Q: What does DFT-r2SCAN give for TbCuS2 [P21/c]?
A: The bulk modulus K is 88 GPa.

Q: What does DFT-r2SCAN give for cubic Ca$_{2}$Ge?
A: The bulk modulus K is 38 GPa.

Q: What does DFT-r2SCAN give for Ti4BiSb [I4mm]?
A: The bulk modulus K is 92 GPa.

Q: What does DFT-r2SCAN give for ordered LaGa$_{2.5}$Al$_{0.5}$ [Amm2, #38]?
A: The bulk modulus K is 69 GPa.

Q: What does DFT-r2SCAN give for Y$_{5}$Ir$_{2}$Zn [I4/mcm, #140]?
A: The bulk modulus K is 65 GPa.

Q: What does r²SCAN+rVV10 give for PdTaF$_{6}$ [C2/m, #12]?
A: The bulk modulus K is 28 GPa.

Q: What does DFT-r2SCAN give for Ta$_{2}$CoAl$_{3}$ [R$\bar{3}$m, #166]?
A: The bulk modulus K is 180 GPa.

Q: What does DFT-r2SCAN give for PdPt$_{4}$Cu [P4/mmm, #123]?
A: The bulk modulus K is 235 GPa.